DFT results

Crystal; Space group; Method; Remark; Result; expt.
α-cobalt diiodide; P-3m1, trigonal; HSE06; -; "computed minimum direct band gap 2.71 eV; computed band gap with SOC 2.37 eV"; -
C10H8CdCl4N2; P21/c, monoclinic; HSE06; -; "computed minimum direct band gap 4.89 eV; computed band gap with SOC 4.69 eV"; -
Rb2LiYBr6 elpasolite; Fm-3m; r²SCAN+rVV10; -; computed minimum direct band gap 4.53 eV; -
PuFe2CsCl8; C2, monoclinic; HSE06; -; computed minimum direct band gap 2.97 eV; -
strontium manganate(VI); P21/c, monoclinic; HSE06; -; computed minimum direct band gap 1.76 eV; -
CuLaSrTe2S; Cmcm, orthorhombic; HSE06; -; "computed minimum direct band gap 1.80 eV; computed band gap with SOC 1.06 eV; computed minimum direct band gap with spin-orbit coupling 1.60 eV"; -
CsS2; I-42d; HSE06; -; "computed minimum direct band gap 2.82 eV; computed band gap with SOC 2.80 eV"; -
TlSbSe2; P21/m, monoclinic; HSE06; -; "computed minimum direct band gap 1.01 eV; computed band gap with SOC 0.87 eV; computed minimum direct band gap with spin-orbit coupling 0.89 eV"; TlSbSe2 (monoclinic, P21): band gap = 0.82 eV (single crystal)
Sc2SmNa3Te6; C2/m, monoclinic; HSE06; 4f levels left out; "computed minimum direct band gap 2.25 eV; computed band gap with SOC 1.22 eV; computed minimum direct band gap with spin-orbit coupling 1.96 eV"; -
KLuBeTe3; Cmcm; r²SCAN+rVV10; -; "computed minimum direct band gap 1.76 eV; computed band gap with SOC 1.39 eV"; -
PtFeCl6; C2/c, monoclinic; HSE06; -; "computed minimum direct band gap 2.14 eV; computed band gap with SOC 2.18 eV"; -
Sn2Ti2ZnO7; C2/c, monoclinic; HSE06; -; "computed minimum direct band gap 3.97 eV; computed band gap with SOC 3.84 eV; computed minimum direct band gap with spin-orbit coupling 3.97 eV"; -
IrHg2K2O6; C2/m, monoclinic; HSE06; -; computed minimum direct band gap 2.11 eV; -
Co2VNbSi2; Pm, monoclinic; HSE06; -; "computed minimum direct band gap 1.51 eV; computed band gap with SOC 1.44 eV"; -
PuCdKTe3; Cmcm, orthorhombic; HSE06; -; computed minimum direct band gap 1.98 eV; -
Mn6MgBa10O24F2; P1, triclinic; r²SCAN+U; -; computed minimum direct band gap 1.37 eV; -